bare a-Al₂O₃, one impact of a neutral 25 eV Ar atom, incident along the normal, aimed at a point 0.1 Å from the highest Al atom, on a line that passes 0.10 Å from Al 0.5 Å below the top and 1.69 Å from O at the top, slab at 0 K, depths below the host's highest atom, negative above it
functional: r²SCAN molecular dynamics
remark: one trajectory, not a mean; a learned potential made the glass
potential energy change ΔV at 1.2 fs along the trajectory: -0.03 eV
potential energy change ΔV at 7.1 fs along the trajectory: -0.03 eV
potential energy change ΔV at 13 fs along the trajectory: 0.23 eV
potential energy change ΔV at 19 fs along the trajectory: 2.48 eV
potential energy change ΔV at 25.9 fs along the trajectory: 13.21 eV
potential energy change ΔV at 27.4 fs along the trajectory: 12.17 eV